formula  space group  system  functional  work function [eV]  experiment
Cd4S3Se(010) slab  #12  5.8 Å thin film  r2SCAN  5.0  -
BaSrIn  F-43m  (110) surface, 14.4 Å film  HSE03  2.7  -
VW intermetallic  #74  (001) face, 17.4 Å thin film  PBEsol  4.9  -
bcc Ta(311) slab  -  3.5 Å thin film  r2SCAN  4.0  Ta (Im-3m): work function = 4.13 eV (mean of literature values)